{"compound": "trigonal RbNiInCl₆(112̄0) surface", "space_group": "No. 149", "system": "6.3 Å slab", "method": "DFT-HSE06", "ionization potential [eV]": 7.99}